When CsCdP (space group P-6m2) is calculated with HSE, the theoretical bandgap is 0.92 eV.